Formula  Case  Functional  Core-level Al 2p3/2 binding-energy shift (relative to the substrate's own line) [eV]
bare (0001) surface of α-Al2O3  surface Al atom (bonded to 3 O, and to N of the adsorbate; 0.3 Å above the adsorbate-free surface's top heavy atom) beside intact adsorbed pyridine, coverage 0.73 per nm²  HSE06 ΔSCF on r2SCAN+rVV10 geometries  -0.47